Computed values

compound  case  method  remark  result
rocksalt (RS) Al0.75Sc0.25N supercell with substitutional doping of 4.17 Si per 100 cations and 4.17 C per 100 anions  zero external stress, random alloy modelled by one Al34Sc12Si2C2N46 SQS  DFT (r2SCAN)  not checked against measurements  lattice constant a 4.181 Å
(Zn, Ta) co-doped SrZrO3 perovskite (1 Zn and 2 Ta on Zr sites per 8 f.u.)  most favorable arrangement found, cell and ions relaxed, space group P-1, referred to pseudo-cubic axes a ≤ b ≤ c  DFT (LDA)  not checked against measurements  lattice constant a 4.011 Å; lattice constant b 4.018 Å; lattice constant c 4.027 Å; volume per formula unit 64.90 Å³; mean bond angle at the anions that join octahedra 156.4 degrees; largest deviation of a cell angle from 90° 0.4 degrees
layered hexagonal (held flat) BeO with Mg on 8.33% of the cation sites  stress-free, one quasi-random Be44Mg4O48 cell  r²SCAN+rVV10  not checked against measurements  lattice constant a 2.745 Å; lattice constant c 4.951 Å
layered hexagonal AlN alloyed with Zn and Sn (8.33% and 8.33% of the cation sublattice, respectively), flat layers imposed  zero external stress, random alloy modelled by one Al40Zn4Sn4N48 SQS  DFT (PBEsol)  not checked against measurements  lattice constant a 3.335 Å; lattice constant c 4.295 Å
layered hexagonal AlN alloyed with Sr and Si (8.33% and 8.33% of the cation sublattice, respectively), flat layers imposed  zero external stress, random alloy modelled by one Al40Sr4Si4N48 SQS  DFT (r2SCAN)  not checked against measurements  lattice constant a 3.366 Å; lattice constant c 4.259 Å
layered hexagonal AlN alloyed with Mg and Hf (16.7% and 16.7% of the cation sublattice, respectively), flat layers imposed  in-plane lattice fixed to that of wurtzite (0001) at -2% biaxial strain, one Al32Mg8Hf8N48 special quasirandom structure  r²SCAN+rVV10  not checked against measurements  lattice constant a 3.171 Å; lattice constant c 4.627 Å
RP-phase Sr5Ti4O13 with 1 Pb_Sr per 2 f.u.  zero-stress equilibrium, P1 structure, high-symmetry RP parent axes a ≤ b  r²SCAN+rVV10  not checked against measurements  lattice constant a 3.892 Å; lattice constant b 3.900 Å; lattice constant c 35.970 Å; volume per formula unit 272.98 Å³; mean bond angle at the anions that join octahedra 175.4 degrees; largest deviation of a cell angle from 90° 0.4 degrees
layered hexagonal Al0.67Sc0.33N alloyed with Mg and Si (4.17% and 4.17% of the cation sublattice, respectively), flat layers imposed  zero external stress, random alloy modelled by one Al28Sc16Si2Mg2N48 SQS  r²SCAN+rVV10  not checked against measurements  lattice constant a 3.438 Å; lattice constant c 4.267 Å
rock salt GaN with Cr on 4.17% of the cation sites  stress-free, one quasi-random Ga46Cr2N48 cell  DFT (r2SCAN)  not checked against measurements  lattice constant a 4.217 Å
Be-Ge codoped zincblende GaN with 8.33% and 8.33% of the cations replaced, respectively  zero external stress, random alloy modelled by one Ga40Be4Ge4N48 SQS  DFT (PBEsol)  not checked against measurements  lattice constant a 4.452 Å
layered hexagonal AlN alloyed with Ca and Ge (16.7% and 16.7% of the cation sublattice, respectively), flat layers imposed  zero external stress, random alloy modelled by one Al32Ca8Ge8N48 SQS  DFT (PBEsol)  not checked against measurements  lattice constant a 3.412 Å; lattice constant c 4.332 Å
B3-type Zn0.67Mg0.33O:Ti with cation-site occupancies of 4.17% Ti and 4.17% compensating vacancies  zero external stress, random alloy modelled by one Zn28Mg16Ti2O48 SQS  r²SCAN+rVV10  not checked against measurements  lattice constant a 4.556 Å